Computed values

formula	space group	case	method	remark	result	measured
Hf-Pd-Ni-Al compound Hf3PdNi2Al3	P-62m	(10-10) surface, 6.0 Å slab	r2SCAN+rVV10	-	vacuum work function 4.11 eV	-
Cd2SSe	I41/amd	-	LDA	-	average DOS within approximately ±0.2 eV of the Fermi level 0.293 states/eV per atom	-
Ba3SrSi8 (barium strontium silicide)	P-3m1	-	WC	doubtful: it includes the strain energy of another functional's geometry	excess enthalpy over a mechanical mixture of P-3m1 BaSi2 and P-3m1 SrSi2 2.944 meV/atom	-
TiSnS3Se	-	neutral Sn-on-Ti antisite (next to 4 S and 2 Se) in a sheet, 36-atom cell, from the pure elements	GAM	doubtful: it includes the strain energy of another functional's geometry	formation energy E_f 2.06 eV	-
Ti3Pd2	P4/mmm	(110) surface, 6.0 Å film	r2SCAN	-	average nearest-neighbor distance 2.714 Å; film thickness (nucleus to nucleus) 4.128 Å; minimum nearest-neighbour distance 2.660 Å	-
WCl3Br	C2/m	I substituting for Br (IBr), 1 of 6 replaced	HSE06+D3(BJ)	-	calculated energy gap between occupied and unoccupied states 1.075 eV	-
Ba-Ir-Rh-Cu compound BaIrRhCu	R3m	-	PBEsol	-	c12 98.33 GPa; c13 18.73 GPa; c33 126.5 GPa; c44 9.79 GPa; max. atomic spin moment ms 0.344 μB; Poisson's ratio (Hill) 0.329	-
Rb2PoCl6	I4/m	(101) surface, 6.0 Å slab	r2SCAN	-	surface energy σ 0.07 J/m²	-
Zr6In2N (zirconium indium nitride)	Fm-3m	-	PET-OMAD-S (machine-learned potential)	-	formation energy from the elements -0.67 eV per atom	-
α-GeTe	-	In substituting for Ge (InGe), 1 of 27 replaced	HSE06	doubtful	calculated largest gap near EF 0.444 eV; calculated energy gap between occupied and unoccupied states 0.000 eV	undoped GeTe (R3m): optical gap 0.8 eV (crystalline, approximate absorption edge, probably Burstein-shifted above the true gap)
α-PbO2-type TiO2	-	La substituting for Ti (LaTi), 1 of 8 replaced	PBEsol	-	total spin magnetic moment of the cell 1 μB; max. atomic spin moment ms 0.188 μB	-
Pb4SnS4Se	Cm	-	PBEsol	-	formation energy from the elements -0.53 eV per atom	-